DFT results

At the r²SCAN level, In3IrLa3Ge2 [P-62m] shows a λ at the reflectance dip of 580 nm and a R at the reflectance dip of 48 %. According to r²SCAN, In3AgSr4 [P4/mmm] has a λ at the reflectance dip of 500 nm and a R at the reflectance dip of 51 %. At the r²SCAN level, Pd8TaMg2 [C2/m] shows a λ at the reflectance dip of 690 nm and a R at the reflectance dip of 58 %. According to r²SCAN, GaAu2Y [R-3m] has a λ at the reflectance dip of 460 nm and a R at the reflectance dip of 35 %. According to r²SCAN, La2SiP4 [P2_1/m] has a λ at the reflectance dip of 610 nm and a R at the reflectance dip of 32 %. According to r²SCAN, Ba3PdAg [Cmcm] has a λ at the reflectance dip of 420 nm and a R at the reflectance dip of 30 %. At the r2SCAN+rVV10 level, Td-molybdenum(IV) telluride shows a λ at the reflectance dip of 740 nm and a R at the reflectance dip of 38 %. According to r²SCAN, Rh2TaTi3 [P4/mmm] has a λ at the reflectance dip of 500 nm and a R at the reflectance dip of 47 %. According to r²SCAN, Sc4AsS4 [I4/m] has a λ at the reflectance dip of 400 nm and a R at the reflectance dip of 26 %. At the r²SCAN level, MnRuRhSn [F-43m] shows a λ at the reflectance dip of 580 nm and a R at the reflectance dip of 46 %. At the r²SCAN level, MoNbTa4 [C2/m] shows a λ at the reflectance dip of 520 nm and a R at the reflectance dip of 48 %. At the r²SCAN level, GaAuY [C2/m] shows a λ at the reflectance dip of 400 nm and a R at the reflectance dip of 38 %. According to r²SCAN, AgTi2C [P6_3/mmc] has a λ at the reflectance dip of 420 nm and a R at the reflectance dip of 35 %. According to r²SCAN, LiPtBe4 [F-43m] has a λ at the reflectance dip of 610 nm and a R at the reflectance dip of 33 %. According to r²SCAN, LuB4 [P4/mbm] has a λ at the reflectance dip of 510 nm and a R at the reflectance dip of 28 %. At the r²SCAN level, RhH (rhodium monohydride) [Fm-3m] shows a λ at the reflectance dip of 430 nm and a R at the reflectance dip of 46 %. According to r²SCAN, Al5Sr5Ge [P-6m2] has a λ at the reflectance dip of 400 nm and a R at the reflectance dip of 49 %. According to r²SCAN, IrRhBa2N2 [Pmmm] has a λ at the reflectance dip of 470 nm and a R at the reflectance dip of 33 %. According to r²SCAN, ScB4 [P4/mbm] has a λ at the reflectance dip of 400 nm and a R at the reflectance dip of 31 %. At the r²SCAN level, TaPt5Cu2 [I4/mmm] shows a λ at the reflectance dip of 520 nm and a R at the reflectance dip of 57 %. At the r²SCAN level, Ge5Se6 [C2/m] shows a λ at the reflectance dip of 420 nm and a R at the reflectance dip of 54 %. At the r²SCAN level, InAuAg2 [F-43m] shows a λ at the reflectance dip of 590 nm and a R at the reflectance dip of 51 %. According to r²SCAN, Ga4CuIr3Y2 [P-4m2] has a λ at the reflectance dip of 540 nm and a R at the reflectance dip of 49 %. According to r²SCAN, PdRhLaP2 [P4/nmm] has a λ at the reflectance dip of 490 nm and a R at the reflectance dip of 34 %. At the r²SCAN level, RuNiMnSi [F-43m] shows a λ at the reflectance dip of 400 nm and a R at the reflectance dip of 42 %. According to r2SCAN+U, Ba2FePtO6 [Fm-3m] has a λ at the reflectance dip of 490 nm and a R at the reflectance dip of 17 %. According to r²SCAN, Au5Pd6Y [Cmmm] has a λ at the reflectance dip of 500 nm and a R at the reflectance dip of 52 %. At the r²SCAN level, Cr2ErSi2 [I4/mmm] shows a λ at the reflectance dip of 460 nm and a R at the reflectance dip of 40 %. According to r²SCAN, Ga2MnBaGe [P4/mmm] has a λ at the reflectance dip of 520 nm and a R at the reflectance dip of 48 %. At the r²SCAN level, GaLi4 [R-3m] shows a λ at the reflectance dip of 460 nm and a R at the reflectance dip of 36 %. According to r²SCAN, Sn4Ag4Pr3 [Immm] has a λ at the reflectance dip of 630 nm and a R at the reflectance dip of 47 %. According to r²SCAN, InMnNi2 [I4/mmm] has a λ at the reflectance dip of 420 nm and a R at the reflectance dip of 36 %.